## Cu2HgGeS2Te2 (C2), -1% biaxial strain in the (010) plane
PET-OMat-S (machine-learned potential) results
remark: without LO-TO splitting
highest optical phonon frequency at Γ: 317 cm⁻¹

## Cd3STe2 (Imm2), -1% biaxial strain in the (001) plane
r2SCAN meta-GGA results
remark: without LO-TO splitting
highest optical phonon frequency at Γ: 262 cm⁻¹

## NaLiCdO2 (No. 12), biaxial ε∥ = +2.25%, (001) plane
MACE-MPA-0 (machine-learned potential) results
remark: without LO-TO splitting
highest optical phonon frequency at Γ: 511 cm⁻¹

## ordered Cd0.25Zn0.75Se0.5Te0.5 (No. 8), biaxial ε∥ = +1.2%, (001) plane
GGA-PBEsol results
remark: without LO-TO splitting
highest optical phonon frequency at Γ: 205 cm⁻¹